hydrogen interstitial defect in a-In-Ga-O, In/Ga = 2/1, H attached to In at a distance of 1.74 Å, q = -1, no O closer to H than the one at 2.53 Å by DFT-r2SCAN (remark: a learned potential made the glass; this method's wavenumbers just missed their lab check) => largest harmonic wavenumber of the hydrogen vibrations 1732 cm^-1, Q_B(H) -0.38 e
an O vacancy holding one H in amorphous InGaZnO4 of low density (5.53 g/cm³), charge -1, with H bonded to Zn at 1.69 Å, Zn at 1.69 Å, and 2.74 Å from the nearest O by DFT-r2SCAN (remark: a learned potential made the glass; this method's wavenumbers just missed their lab check) => largest harmonic wavenumber of the hydrogen vibrations 1533 cm^-1, Q_B(H) -0.45 e
an O vacancy holding one H in amorphous In-Ga-Zn oxide (In:Ga:Zn = 1:3:2), charge +1, with H bonded to In at 1.82 Å, In at 1.99 Å, and 2.60 Å from the nearest O by DFT-r2SCAN (remark: a learned potential made the glass; this method's wavenumbers just missed their lab check) => largest harmonic wavenumber of the hydrogen vibrations 1486 cm^-1, Q_B(H) -0.43 e
hydrogen interstitial defect in a-Ga-Zn-O, Ga/Zn = 5/1, Ga–H–Zn bridge in charge state -1, Ga–H 1.58 Å, H–Zn 1.85 Å, min. H···O separation 2.45 Å by DFT-r2SCAN (remark: a learned potential made the glass; this method's wavenumbers just missed their lab check) => largest harmonic wavenumber of the hydrogen vibrations 1878 cm^-1, Q_B(H) -0.42 e